{"compound": "monoclinic Nb₄As₃P", "space_group": "C2", "system": "+0.8% (010) biaxial strain", "method": "PET-MAD-S 1.6+D3(BJ) (machine-learned potential)", "average volume per atom [A^3/atom]": 17}
{"compound": "K5AgSe3", "space_group": "P-62m", "method": "PBE+D3", "average volume per atom [A^3/atom]": 36}
{"compound": "monoclinic lithium aluminum antimonide (Li₃Al₂Sb₂)", "space_group": "C2/m", "method": "DFT-PBEsol", "average volume per atom [A^3/atom]": 21}
{"compound": "WMoN2I2", "space_group": "P-6m2", "system": "at 5 GPa", "method": "r2SCAN+rVV10", "average volume per atom [A^3/atom]": 16}